Q: What does r2SCAN meta-GGA give for the (100) tetragonal ordered Sr0.5Ca0.5GaN surface (P4mm) (terminated by half a layer of SrGaN over CaGaN)?
A: The E_surf is 0.80 J/m2.

Q: What does r2SCAN with HSE06 band edges give for S vacancy in Ag3BiS3 (P21/c) (site 4e at 0.44 0.66 0.6) (remark: further charges may be stable)?
A: The (2+/0) transition level above the valence band is 0.65 eV, the (2+/0) transition level below the conduction band is 1.24 eV, the (0/2−) transition level above the valence band is 1.52 eV and the (0/2−) transition level below the conduction band is 0.36 eV.

Q: What does r2SCAN meta-GGA give for the (110) surface of MgSc2O4 (Fd-3m) (ending in half a plane of O over half a plane of Sc, half a plane of O and MgScO2)?
A: The O surface-atom displacement along the outward normal, referenced to the slab center is -0.12 Å.

Q: What does r2SCAN meta-GGA give for the (103) surface of Sr2Ca2P2O (I4/mmm) (ending in half a plane of Sr2Ca over P)?
A: The Sr surface-atom displacement along the outward normal, referenced to the slab center is -0.44 Å and the Ca surface-atom displacement along the outward normal, referenced to the slab center is -0.21 Å.

Task: estimate the r2SCAN meta-GGA result for the (40-1) surface of MnNb2Se4 (C2/m) (ending in half a plane of Se over half a plane of Mn, half a plane of Nb, half a plane of Se, half a plane of Se, half a plane of Nb, Se, half a plane of Mn, half a plane of Se and Nb).
Answer: E_surf 0.60 J/m2

Task: estimate the r2SCAN meta-GGA result for the (100) tetragonal Ba3Ta5O15 surface (P4/mbm) (terminated by TaO (out of TaO2) over O (out of TaO2), Ba, O, O, TaO, O, O, BaTaO, O, O, TaO, O, O, Ba and TaO2).
Answer: half the trace of the surface stress tensor (tensile positive) 0.4 N/m

Q: What does r2SCAN meta-GGA give for the (013) orthorhombic Ta3Mo5 surface (Immm) (terminated by half a layer of Ta over Ta and Mo)?
A: The Ta surface-atom displacement along the outward normal, referenced to the slab center is -0.18 Å.

Task: estimate the HSE06 hybrid DFT result for the (01-12) rhombohedral Mg2ScCr3S8 surface (R-3m) (terminated by half a layer of Mg over S, from the bulk band edges).
Answer: ionisation energy 6.52 eV

Q: What does r2SCAN meta-GGA give for monoclinic ordered CuInSe0.5S1.5 (C2)?
A: The energy above hull (E_hull) is 3 meV atom⁻¹, the cohesive energy Ec is 3.61 eV atom⁻¹ and the density is 5.02 g/cm3.

Q: What does r2SCAN with HSE06 band edges give for Sn replacing In (SnIn) in tetragonal ordered CuIn0.5Al0.5S2 (I-42m)?
A: The zero-phonon line for hole capture in charge state 0 is 1.07 eV, the lattice relaxation energy for hole capture by the 0 charge state is 0.39 eV, the mean phonon energy ħω for hole capture at q = 0 is 31 meV, the lower limit on the Huang–Rhys factor for hole capture by a center of charge 0 is 12.8, the classical barrier for nonradiative hole capture in charge state 0 is 0.29 eV and the peak photon energy emitted if hole capture by the 0 charge state is radiative is 0.67 eV.

Q: What does r2SCAN meta-GGA give for V in dilute solid solution in cubic MnGa4 (Im-3m) (remark: it replaces Mn)?
A: The E_sol at the solubility limit is 0.12 eV and the solute misfit volume is 5.5 Å³ per solute atom.

Task: estimate the r2SCAN meta-GGA result for the (100) monoclinic BaSi(PO4)2 surface (C2/m) (terminated by O over O).
Answer: E_surf 0.93 J/m2

Q: What does r2SCAN meta-GGA give for the (110) tetragonal Li2SrGeS4 surface (I-42m) (terminated by half a layer of Li over S)?
A: The Li surface-atom displacement along the outward normal, referenced to the slab center is -0.64 Å.

Q: What does r2SCAN+rVV10 give for a randomly mixed alloy of ZrS0.75Te2.25 (P2_1/m)?
A: The atomic volume is 28.2 Å^3/atom.

Q: What does DD-RSH-CAM give for a Se-on-Mo antisite defect (SeMo) in 3R-MoSe2 (R3m)?
A: The (+/0) donor level above the valence band is 0.09 eV, the (+/0) donor level below the conduction band is 1.28 eV, the (0/−) acceptor level above the valence band is 0.59 eV, the (0/−) acceptor level below the conduction band is 0.79 eV, the (−/2−) double acceptor level above the valence band is 1.32 eV and the (−/2−) double acceptor level below the conduction band is 0.05 eV.

Task: estimate the r2SCAN+rVV10 result for the (110) monoclinic Ba2SnS4 surface (P2_1/c) (terminated by Ba over S, from the bulk band edges).
Answer: electron affinity χ 2.09 eV

Task: estimate the r2SCAN meta-GGA result for the (10-11) rhombohedral La3Pd4 surface (R-3) (terminated by Pd over La and La).
Answer: work function Φ 2.81 eV

Task: estimate the r2SCAN with HSE06 band edges result for an As-site vacancy (VAs) in rhombohedral Cu6Zn3As4S12 (R3) (at (0.16, 0.12, 1.0) on the 9b Wyckoff position).
Answer: (2−/3−) triple acceptor level above the valence band 1.58 eV and (2−/3−) triple acceptor level below the conduction band 0.06 eV

Task: estimate the r2SCAN meta-GGA result for the (010) triclinic BaV8O16 surface (P-1) (terminated by half a layer of O over 2 V).
Answer: work function Φ 4.78 eV

Task: estimate the r2SCAN meta-GGA result for a random alloy of Fe0.5Mo0.5 (Im-3m).
Answer: site-averaged size of the atomic-sphere spin moment on iron 2.68 Bohr magnetons and site-averaged size of the atomic-sphere spin moment on molybdenum 0.13 Bohr magnetons

Q: What does r2SCAN+rVV10 with HSE06 band edges give for Ni replacing Ga (NiGa) in orthorhombic InGaAlSb3 (Imm2)?
A: The (0/−) acceptor level above the valence band is 0.15 eV, the (0/−) acceptor level below the conduction band is 0.80 eV, the (−/2−) double acceptor level above the valence band is 0.74 eV and the (−/2−) double acceptor level below the conduction band is 0.20 eV.

Task: estimate the r2SCAN+rVV10 with HSE06 band edges result for Ba replacing Sr (BaSr) in rock salt SrS (in the growth limit that most favours this defect).
Answer: formation energy with the Fermi level at midgap 0.32 eV

Task: estimate the r2SCAN meta-GGA result for the (210) tetragonal Mg2NiRh5B2 surface (P4/mbm) (terminated by Mg over NiRh (out of NiRh3) and Mg and, on the other side, terminated by Mg over 2 Rh (out of NiRh3) and Mg).
Answer: γ_avg 2.08 J/m2 and half the trace of the mean surface stress tensor (tensile positive) 1.5 N/m

Task: estimate the r2SCAN meta-GGA result for triclinic AgBiFe2O6(O2) (P1).
Answer: magnetic polarization J 0.15 T

Task: estimate the HSE06 hybrid DFT result for the (010) monoclinic C10H12Br4N2Pb surface (C2/m) (terminated by half a layer of Br over 4 H, from the bulk band edges).
Answer: ionisation energy 6.57 eV

Task: estimate the r2SCAN meta-GGA result for a neutral O-site vacancy (VO) in rock salt CaO (Fm-3m) (O-rich chemical potentials).
Answer: unrelaxed E_form 7.41 eV and total magnetic moment change ΔM 0.0 Bohr magnetons

Task: estimate the HSE06 hybrid DFT result for S replacing N (SN) in cubic Hf3N4.
Answer: (+/0) donor level above the valence band 1.95 eV and (+/0) donor level below the conduction band 0.00 eV

Task: estimate the r2SCAN with HSE06 band edges result for a Li-site vacancy (VLi) in orthorhombic LiZn(CO3)(OH) (Pmn2_1) (in the growth limit that most favours this defect) (remark: further charges may be stable).
Answer: formation energy (charge +1, Fermi level at VBM) 2.20 eV, formation energy (charge 0, Fermi level at VBM) 1.66 eV and formation energy (charge -1, Fermi level at VBM) 3.57 eV

Task: estimate the HSE06 hybrid DFT result for the (100) triclinic CaSi2O5 surface (terminated by O over CaO, from the bulk band edges).
Answer: electron affinity χ 0.40 eV

Q: What does r2SCAN+rVV10 with HSE06 band edges give for a Mg-site vacancy (VMg) in rhombohedral ordered Mg0.2Cd0.8Te (R3m)?
A: The no. of unpaired electrons for defect charge +2 is 0.00, the no. of unpaired electrons for defect charge -1 is 1 and the no. of unpaired electrons for defect charge -2 is 0.00.

Q: What does HSE06 hybrid DFT give for Al on Si's site in Ba2Si3O8 (P21) (site 2a at 0.47 0.53 0.81)?
A: The spectral width of the emission at T = 300 K (e⁻ capture, initial q = 0) is 0.80 eV.

Q: What does r2SCAN+rVV10 give for a neutral Se-site vacancy (VSe) in hexagonal Na2Se2 (P6_3/mmc) (Se-rich chemical potentials)?
A: The unrelaxed E_form is 1.19 eV and the total magnetic moment change ΔM is 0.0 Bohr magnetons.